Simulation summary

Crystal, Symmetry, Method, Remark, Result
V2GaLaSr2O9, C2, r²SCANh, the magnetic order is undecided, max. atomic moment 0.76 μB; magnetization 0.14 T; energetic preference for ferromagnetism over the lowest-lying alternative ordering 0.0 meV per magnetic atom
GaZnCo2, I4/mmm, r2SCAN, -, max. atomic moment 1.19 μB; magnetization 0.00 T; magnitude of the spin polarization at the Fermi level 0.00 %; energetic preference for ferromagnetism over the lowest-lying alternative ordering -35 meV per magnetic atom